DFT results

r²SCAN with HSE06 band edges run on rutile GeO2, Mn-on-Ge substitution, at the defect's most favorable μ limit finished: E_form (EF at midgap) = 0.07 eV
r²SCAN with HSE06 band edges run on SrGa2Si2O8 [C2/c], Mg on Ga's site, site 8f at 0.13 0.07 0.88, in the growth that favours it most (remark: further charges may be stable) finished: E_form (EF at midgap) = 0.99 eV
r²SCAN with HSE06 band edges run on layered hexagonal MgMoN2, Nb-on-Mo substitution, at the defect's most favorable μ limit finished: E_form (EF at midgap) = -0.60 eV
r²SCAN with HSE06 band edges run on Ba4B2ON4 [Cmce], Eu on Ba's site, site 8f at 0 0.19 0.31, in the growth that favours it most (remark: further charges may be stable) finished: E_form (EF at midgap) = 0.39 eV